In2CuSn (P3m1, trigonal)
functional: GGA-PBE
formation energy per atom: 0.10 eV per atom

MoSSe (P6_3mc, hexagonal)
functional: GGA-PBEsol
remark: doubtful: it includes the strain energy of another functional's geometry
energy difference ΔE with respect to the P3m1 ordered configuration: -4.393 meV atom⁻¹